Calculated properties

## ordered Mg0.5Zn0.5Se [P-4m2], Ge at the Zn position, ordered alloy, chemical potentials referenced to the elemental phases
HSE06 hybrid DFT results
remark: not checked against measurements
ΔHf (EF = E_VBM + Eg/2): 2.36 eV
stable charge state q at midgap EF: 1 e
formation energy at the VBM for charge state +2: -0.37 eV
formation energy at the VBM for charge state +1: 0.89 eV
formation energy at the VBM for charge state 0: 2.37 eV